Calculated properties

- o-hafnia [#29], complex formed by an oxygen-site vacancy and a strontium substitutional on hafnium, charge +1, spin 1/2, on the O site with 3 Hf at a mean 2.10 Å, about C1 symmetry, nucleus: Sr with 7 O at 2.30 to 2.72 Å, part of the defect, 2.67 Å from the atom with the most spin: DD-PBE0 on HSE06 geometries (remark: this charge is never the stable one; the electron may be partly the host's own) ⁸⁷Sr QCC (eQV_zz/h) -123 MHz, N↑ − N↓ in the atom's Voronoi cell 0.007 electrons